Simulation summary

Crystal & Space group & Theory & Heat of formation [eV per atom] & experimental value \\
\hline
C4H12N2O9SU & C2/m & r2SCAN+rVV10 & -0.9 & - \\
BaGa$_{2}$Si$_{2}$O$_{8}$ & P2$_{1}$/c & r²SCAN & -2.8 & - \\
K$_{2}$Li$_{2}$PaS$_{4}$ & C2/m & r²SCAN & -1.7 & - \\
NaGe$_{3}$SbTe$_{5}$ & R3m & r2SCAN+rVV10 & -0.2 & - \\
Ba$_{2}$MgUSe$_{5}$ & Cmc2$_{1}$ & r2SCAN+rVV10 & -1.9 & - \\
ScNi$_{5}$Si$_{2}$ & Immm & r²SCAN & -0.6 & - \\
BiFeO$_{4}$ & Cmmm & r2SCAN+U & -1.3 & - \\
WCr$_{5}$Ir$_{6}$ & P2/m & r²SCAN & -0.3 & - \\
indium sulfide & P6$_{1}$ & r2SCAN+rVV10 & -0.7 & In2S3 (I41/amd): formation enthalpy -355.6 kJ/mol (298 K) \\
LaTm3S6 & P21/m & r²SCAN & -2.5 & - \\
YMgAg4 & C2/m & r²SCAN & -0.2 & - \\
Ni$_{21}$Zn$_{2}$B$_{6}$ & Fm$\bar{3}$m & r²SCAN & -0.3 & - \\
Mg$_{2}$RuAl$_{3}$ & P6$_{3}$/mmc & r²SCAN & -0.3 & - \\
CaMgAu$_{2}$Ga & I$\bar{4}$m2 & r²SCAN & -0.6 & - \\
Sc2Cu3 & Fdd2 & r²SCAN & -0.2 & - \\
Ra2ZnSb2 & Ibam & r2SCAN+rVV10 & -1.0 & - \\
K$_{3}$Tl$_{3}$CrBr$_{8}$ & C2/m & r2SCAN+U+rVV10 & -1.3 & - \\
Ti$_{3}$W & Cmcm & r²SCAN & 0.1 & - \\
Sr3In2As4 & C2/m & r2SCAN+rVV10 & -1.0 & - \\
Ta5Nb6Sb & Immm & r²SCAN & -0.1 & - \\
Na$_{2}$Ta$_{2}$(P$_{2}$O$_{7}$)$_{3}$ & P6$_{3}$/m & r²SCAN & -2.6 & - \\
Rb$_{2}$Al$_{2}$O(PO$_{4}$)$_{2}$ & P$\bar{1}$ & r²SCAN & -2.8 & - \\
Li3MgRh2O6 & C2/m & r²SCAN & -1.8 & - \\
La2CuRhO6 & P21/m & r2SCAN+U & -2.4 & - \\
Li3PmSc2S6 & C2/m & r²SCAN & -2.0 & - \\
Pd$_{4}$Pt$_{5}$In$_{4}$ & I4/m & r²SCAN & -0.5 & - \\
La$_{8}$Sn$_{5}$P & I$\bar{4}$ & r²SCAN & -1.0 & - \\
BaBiSe3 & P212121 & r2SCAN+rVV10 & -1.2 & - \\
HfGe2 & P6222 & r²SCAN & -0.4 & - \\
Cd$_{5}$V$_{3}$O(PO$_{4}$)$_{6}$ & C2/c & r2SCAN+U & -2.3 & - \\
Ir$_{2}$CrGe & I4/mmm & r²SCAN & -0.3 & - \\
AuSbO$_{4}$ & Cmmm & r2SCAN+rVV10 & -0.9 & - \\